| crystal | system | functional | remark | thermochemical onset at 0 K [eV] |
|---|---|---|---|---|
| the gas-phase dissociative ionization e⁻ + MnCp(CO)2(CNMe) → MnCp(CO)(CNMe)⁺ + CO + 2 e⁻ | CNMe: methyl isocyanide | PBE0-D3(BJ)//ωB97X-D3(BJ) | a ground state's spin is unsure | 7.73 |